Calculated properties

- abstraction Si(OCH3)4(g) + H(g) → Si(OCH2)(OCH3)3(g) + H2(g): PW6B95-D3(BJ)//ωB97X-D3(BJ) reaction enthalpy at 298 K -30.7 kJ/mol
- gas-phase reaction Al(CH3CH(CH3)O)(CH3)2 + Si(NH2)4 → Al(NHSi(NH2)3)(CH3CH(CH3)O)(CH3) + CH4, second reactant: a molecular model of an amino group; surface modeled: silicon nitride: PW6B95-D3(BJ)//ωB97X-D3(BJ) (remark: not checked against measurements; the new group bends back onto the metal, which a surface may not allow) reaction enthalpy at 298 K -164.8 kJ/mol
- gas-phase reaction MoCl5 + Si(OH)(CH3)(OSiH3)2 → Mo(OSi(CH3)(OSiH3)2)Cl4 + HCl, second reactant: a molecular model of a silanol beside a methyl; surface modeled: a low-k organosilicate: ωB97M-V//ωB97X-D3(BJ) (remark: not checked against measurements) reaction enthalpy at 298 K -64.8 kJ/mol, Gibbs energy of reaction at 100 °C and 1 bar -40.7 kJ/mol, Gibbs energy of reaction at 200 °C and 1 bar -34.1 kJ/mol, Gibbs energy of reaction at 300 °C and 1 bar -27.6 kJ/mol, Gibbs energy of reaction at 400 °C and 1 bar -21.1 kJ/mol
- gas-phase reaction AlH2Br → AlHBr + H: r2SCAN+rVV10//PBE0-D3(BJ) (remark: not checked against measurements) reaction enthalpy at 298 K 330.2 kJ/mol
- gas-phase proton-transfer reaction B(CH3)3 + HCOOH → B(CH3)2(OCHO) + CH4: ωB97M-V//ωB97X-D3(BJ) reaction enthalpy at 298 K -110.1 kJ/mol, Gibbs energy of reaction at 100 °C and 1 bar -102.8 kJ/mol, Gibbs energy of reaction at 200 °C and 1 bar -101.1 kJ/mol, Gibbs energy of reaction at 300 °C and 1 bar -99.4 kJ/mol, Gibbs energy of reaction at 400 °C and 1 bar -97.8 kJ/mol
- gas-phase reaction SiMe3(tBu) → SiHMe3 + Me2C=CH2: r2SCAN-D4//PBE0-D3(BJ) (remark: not checked against measurements) reaction enthalpy at 298 K 101.7 kJ/mol
- gas-phase proton-transfer reaction SiH2I2 + CH3OH → SiHI2OCH3 + H2: PBE0-D3(BJ)//ωB97X-D3(BJ) reaction enthalpy at 298 K -94.0 kJ/mol
- gas-phase reaction Ti(NMe2)3(O2CH) → TiH(NMe2)3 + CO2: r2SCAN-D4//PBE0-D3(BJ) (remark: not checked against measurements) reaction enthalpy at 298 K 160.6 kJ/mol
- gas-phase reaction In(OiPr)3 → InH(OiPr)2 + Me2CO: CCSD(T)//PBE0-D3(BJ) (remark: not checked against measurements) reaction enthalpy at 298 K 77.4 kJ/mol
- gas-phase reaction GeCl4 + NH3 → GeCl3(NH2) + HCl: ωB97M-V//PBE0-D3(BJ) (remark: not checked against measurements) reaction enthalpy at 298 K 36.5 kJ/mol, Gibbs energy of reaction at 298 K and 1 bar 31 kJ/mol, Gibbs energy of reaction at 500 K and 1 bar 27 kJ/mol, Gibbs energy of reaction at 700 K and 1 bar 22 kJ/mol
- gas-phase reaction AlH2Cl → AlCl + H2: optB88-vdW//PBE0-D3(BJ) (remark: not checked against measurements) reaction enthalpy at 298 K 54.7 kJ/mol
- the gas-phase reaction SbF3 + H2O → SbF2(OH) + HF: r2SCAN-D4//PBE0-D3(BJ) (remark: not checked against measurements) reaction enthalpy at 298 K 30.1 kJ/mol
- gas-phase reaction ZrF4 → ZrF3 + F: rev-vdW-DF2//PBE0-D3(BJ) (remark: not checked against measurements) reaction enthalpy at 298 K 672.6 kJ/mol
- the gas-phase reaction Pt(Me-amd)2 + H2O → Pt(OH)(Me-amd) + HMe-amd, Me-amd: N,N'-dimethylacetamidinato: CCSD(T)//PBE0-D3(BJ) (remark: not checked against measurements) reaction enthalpy at 298 K 154.9 kJ/mol
- gas-phase reaction SiCl(CH3)3 + SiF(OSiH3)3 → SiF(CH3)3 + SiCl(OSiH3)3, second reactant: a molecular model of a fluoride; surface modeled: silica: PBE0-D3(BJ)//ωB97X-D3(BJ) (remark: not checked against measurements) reaction enthalpy at 298 K 13.0 kJ/mol
- the gas-phase reaction CH3CH2CH2N(CH3)CH3 → CH3CH2CH2 + N(CH3)2: optB88-vdW//PBE0-D3(BJ) (remark: not checked against measurements) reaction enthalpy at 298 K 308.6 kJ/mol
- the gas-phase reaction GeH3(OiPr) → GeH3(OH) + propene: ωB97M-V//PBE0-D3(BJ) (remark: not checked against measurements) reaction enthalpy at 298 K 61.5 kJ/mol, Gibbs energy of reaction at 298 K and 1 bar 11 kJ/mol, Gibbs energy of reaction at 500 K and 1 bar -25 kJ/mol, Gibbs energy of reaction at 700 K and 1 bar -60 kJ/mol
- gas-phase reaction Al(CH3CH(CH2)CH3)2Br → AlBr + CH3CH(CH3)CH2CH2CH(CH3)CH3: CCSD(T)//PBE0-D3(BJ) (remark: not checked against measurements) reaction enthalpy at 298 K 89.4 kJ/mol
- gas-phase reaction Sn(NHtBu)4 → Sn(NH2)(NHtBu)3 + Me2C=CH2: r2SCAN-D4//PBE0-D3(BJ) (remark: not checked against measurements) reaction enthalpy at 298 K 60.2 kJ/mol
- abstraction MoO2Cl2(g) + H(g) → MoO2Cl(g) + HCl(g): CCSD(T)//ωB97X-D3(BJ) (remark: the same calculation in ωB97M-V missed its lab check on transition metals' reaction enthalpies) reaction enthalpy at 298 K -22.6 kJ/mol
- gas-phase reaction GaMe2(OiPr) + NH3 → GaMe2(NH2) + iPrOH: CCSD(T)//PBE0-D3(BJ) (remark: not checked against measurements) reaction enthalpy at 298 K 23.8 kJ/mol
- gas-phase abstraction Ru(cymene)(tmm) + H → Ru(cyclo[C(CH(CH3)2)CHCHC(CH2)CHCH])(tmm) + H2, cymene: p-cymene, tmm: trimethylenemethane: PBE0-D3(BJ)//ωB97X-D3(BJ) (remark: the same calculation in ωB97M-V missed its lab check on transition metals' reaction enthalpies) reaction enthalpy at 298 K -48.9 kJ/mol
- the gas-phase reaction BEt3 + NH3 → BEt2(NH2) + C2H6: r2SCAN-D4//PBE0-D3(BJ) (remark: not checked against measurements) reaction enthalpy at 298 K -127.7 kJ/mol
- gas-phase reaction AsH2(NiPr2) → AsH3 + iPrN=CMe2: ωB97M(2)//PBE0-D3(BJ) (remark: not checked against measurements) reaction enthalpy at 298 K 30.2 kJ/mol
- gas-phase proton-transfer reaction SiF4 + HI → SiF3I + HF: ωB97M-V//ωB97X-D3(BJ) reaction enthalpy at 298 K 81.3 kJ/mol, Gibbs energy of reaction at 100 °C and 1 bar 77.0 kJ/mol, Gibbs energy of reaction at 200 °C and 1 bar 75.8 kJ/mol, Gibbs energy of reaction at 300 °C and 1 bar 74.4 kJ/mol, Gibbs energy of reaction at 400 °C and 1 bar 73.0 kJ/mol
- gas-phase abstraction Al(CH3CH(CH3)O)(CH3)2 + CH3 → Al(CH3CH(CH3)O)(CH2)(CH3) + CH4: r2SCAN-D4//ωB97X-D3(BJ) reaction enthalpy at 298 K -22.6 kJ/mol
- gas-phase reaction Si(nPr)Cl3 + H2O → Si(nPr)Cl2(OH) + HCl: r2SCAN-D4//PBE0-D3(BJ) reaction enthalpy at 298 K -16.3 kJ/mol
- exchange reaction HfF4(g) + AlH(CH3)2(g) → HfHF3(g) + Al(CH3)2F(g): r2SCAN-D4//ωB97X-D3(BJ) (remark: not checked against measurements) reaction enthalpy at 298 K 22.3 kJ/mol
- gas-phase reaction Ge(OMe)4 + H2O → Ge(OH)(OMe)3 + MeOH: ωB97M(2)//PBE0-D3(BJ) (remark: not checked against measurements) reaction enthalpy at 298 K 2.6 kJ/mol
- gas-phase reaction TiCl3(NHtBu) → TiCl3(NH2) + Me2C=CH2: r2SCAN-D4//PBE0-D3(BJ) (remark: not checked against measurements) reaction enthalpy at 298 K 82.1 kJ/mol
- gas-phase reaction AlI3 → AlI2 + I: RPBE//PBE0-D3(BJ) (remark: not checked against measurements) reaction enthalpy at 298 K 278.2 kJ/mol
- gas-phase reaction Rh(acnac)3 + NH3 → Rh(NH2)(acnac)2 + Hacnac, acnac: 4-methylamino-3-penten-2-onato: ωB97M(2)//PBE0-D3(BJ) (remark: not checked against measurements) reaction enthalpy at 298 K 169.2 kJ/mol